formula  method  result
Pd adatom defect in free-standing monolayer WSe2 (2H phase)  rev-vdW-DF2  thermodynamically stable charge state with the Fermi level at mid-gap 0.00 e
S-vacancy defect in a free-standing MoS2 monolayer (2H, tensile strain ε_xx = ε_yy = 4%)  dielectric-dependent range-separated hybrid r²SCAN  thermodynamically stable charge state with the Fermi level at mid-gap 0.00 e; most positive stable charge state 0.00 e; most negative stable charge state -1 e